First-principles data

cubic SnSi$_{3}$C$_{4}$ (space group No. 215) / PBE+rVV10L (remark: doubtful: it includes the strain energy of another functional's geometry) / formation energy: 0.07 eV/atom
rhombohedral ReSTe (space group No. 160), nanosheet, 1L nanosheet / r2SCAN+rVV10 / formation energy: 0.01 eV/atom
rock-salt tin selenide / GGA-PBEsol (remark: doubtful: it includes the strain energy of another functional's geometry) / formation energy: -0.45 eV/atom; vs measured: SnSe (Pnma): formation enthalpy = -86.4 kJ/mol
TiNb2MoN4 (space group P-3m1) / GGA-PBE (remark: doubtful: it includes the strain energy of another functional's geometry) / formation energy: -1.22 eV/atom
monoclinic BaSbCl (space group No. 9) / PET-OMAD-S (machine-learned potential) / formation energy: -1.07 eV/atom
tetragonal PbCsBrCl$_{2}$ (space group No. 123) / r2SCAN+D3(BJ) / formation energy: -1.74 eV/atom
CdI2-type magnesium chloride / rVV10 / formation energy: -2.10 eV/atom; vs measured: MgCl2 (R-3m): formation enthalpy = -641.83 kJ/mol (298 K)
Bi2AlGaO6 (space group R3) / PBE+D3(BJ) / formation energy: -1.90 eV/atom
tetragonal NiCo$_{4}$Fe$_{5}$ (space group No. 123) / SevenNet-l3i5 (machine-learned potential) (remark: doubtful: it relaxed to a cell whose proportions differ from the given one's by over 8%) / formation energy: -0.09 eV/atom
monoclinic Sn$_{2}$Ge$_{3}$Si$_{3}$ (space group No. 8) / revPBE (remark: doubtful: it includes the strain energy of another functional's geometry) / formation energy: 0.13 eV/atom
orthorhombic cadmium thiogallate (space group No. 40) / GGA-PBEsol / formation energy: -0.66 eV/atom
trigonal Sn$_{2}$ZrSrBa$_{2}$O$_{9}$ (space group No. 156) / MACE-MPA-0 (machine-learned potential) / formation energy: -2.69 eV/atom
V2RuFe (space group P4/mmm) / GGA-PBE (remark: doubtful: it includes the strain energy of another functional's geometry) / formation energy: -0.18 eV/atom
orthorhombic Li$_{4}$H$_{3}$ZnN$_{3}$ (space group No. 44) / LDA (remark: doubtful: it includes the strain energy of another functional's geometry) / formation energy: -0.67 eV/atom
rhombohedral magnesium silicon phosphide (space group No. 166) / LDA (remark: doubtful: it includes the strain energy of another functional's geometry) / formation energy: -0.27 eV/atom
monoclinic PbSnSi$_{4}$Ge$_{6}$ (space group No. 8) / TPSS (remark: doubtful: it includes the strain energy of another functional's geometry) / formation energy: 0.12 eV/atom